{"compound": "InGaZnO4 quenched into the amorphous state at 270 K ps⁻¹", "system": "Zn atom (bonded to 4 O; 2.61 Å from the defect) at interstitial H (charge +1; as a hydroxyl; nearest metals Zn at 2.6 Å, Zn at 2.6 Å, Zn at 2.7 Å, In at 2.9 Å and Ga at 3.1 Å)", "method": "HSE06 on r2SCAN geometries", "remark": "such values missed their lab check; a learned potential made the glass", "QCC C_Q for Zn-67 [MHz]": 35.4}